Computed values

| Formula | Space group | Case | Method | Remark | Result |
|---|---|---|---|---|---|
| Mg4Rh2AuCu | R-3m | neutral Rh vacancy, 32-atom cell | optB88-vdW | - | N(E) within ~0.4 eV of E_F 0.402 states/eV per atom |
| CsCdN3O6 | R3 | S substituting for N, 16.7% S | HSE06 | - | computed maximum bandgap in the neighbourhood of the Fermi energy 2.217 eV; computed energy of the lowest unoccupied state relative to the highest occupied state 2.217 eV; net spin magnetisation per cell 1 μB; maximum atom-resolved spin moment 0.176 μB |
| tetragonal TaMo2CrN2 | P4mm | Nb_Ta center, 1 out of 4 | HSE06 | doubtful | maximum atom-resolved spin moment 2.455 μB |
| orthorhombic Y3C | Immm | Zr_Y center (site 1 of 2), 1 out of 27 | optB88-vdW | doubtful: it includes the strain energy of another functional's geometry | ΔE_sub -0.15 eV |
| rhombohedral Mg4AuZn3 | R-3m | - | r2SCAN | - | volume 17.3 Å³ per atom |
| orthorhombic Ba2TiS3Se | Immm | (010) surface plane, 12.2-Å-thick slab | HSE06 | - | computed smallest direct gap 1.054 eV |
| trigonal HfZr2SnS8 | P3m1 | Sb_S center (site 1 of 8), 1 out of 24 | HSE06+D3(BJ) | doubtful | computed maximum bandgap in the neighbourhood of the Fermi energy 0.385 eV; net spin magnetisation per cell 0.000 μB; maximum atom-resolved spin moment 0.000 μB |
| Ta2NbMoSe8 | P-6m2 | V substituting for Nb, 1 in 4 | HSE12 | - | net spin magnetisation per cell 2.037 μB; maximum atom-resolved spin moment 1.862 μB |
| tetragonal ZrS | P4/nmm | Sc_Zr center, 1 out of 16 | OFR2 | - | ΔE_sub -0.66 eV |
| IrNiCuAl | - | thin (110)-oriented layer, ~8 Å thick, outermost Al replaced by Co | PBEsol | - | mean nearest-neighbour distance 2.447 Å; separation of the outermost nuclei along the surface normal 6.689 Å; nearest-neighbour distance from a substitution site to the rest of the slab 2.363 Å |
| Co2ZrSi2 | I4/mmm | Cd substituting for Zr, 1 in 5 | r2SCAN | - | unit cell dimension a 3.739 Å; c-axis length 9.576 Å; average bond length at the dopant site (16 nearest neighbors) 2.970 Å; change in cell volume per atom 0.807 % |
| cubic ZrAu2Ga | Fm-3m | (110) surface plane, 4.6-Å-thick slab | r2SCAN | - | surface energy per unit area 1.07 J/m^2 |